Crystal	Space group	Case	Functional	Remark	Result
Ni6V6O20Cl	C2	-	DFT-PBEsol	-	largest spin moment on one atom 1.465 μB
NbW2Mo4	I4mm	(100) face, film thickness 7.9 Å	r2SCAN+SOC	doubtful: it includes the strain energy of another functional's geometry	surface energy 3.7 J/m²
Zr2TiRuN4	P21/m	(100) face, film thickness 10.2 Å	DFT (LDA)	-	work function 3.8 eV
Ti2CrCo	Fm-3m	Ti_{Co}× defect, 32-atom supercell	DFT-PBEsol	doubtful: the average over energy may be far from the value at the Fermi level itself, and can even change the other way	density of states within about 0.4 eV of the Fermi level 1.083 states/eV per atom
Mg2LaPd	Cmcm	-	optB88-vdW	doubtful: it includes the strain energy of another functional's geometry	formation energy -0.5 eV per atom
CsK2ScP2O8	P-3m1	Ca_{K} defect, on 1 of 4 sublattice sites	DFT-r2SCAN	-	computed widest gap near the Fermi level 4.608 eV; computed gap between filled and empty levels 0.000 eV
Cs2CuAuCl6	I4/mmm	F_{Cl} defect (next to 1 Au), on 1 of 18 sublattice sites	r2SCANh	-	computed widest gap near the Fermi level 2.350 eV; computed gap between filled and empty levels 0.734 eV
Fe7Al	I4/mmm	Zn_{Al} defect, on 1 of 4 sublattice sites	DFT-r2SCAN	-	substitution energy 0.9 eV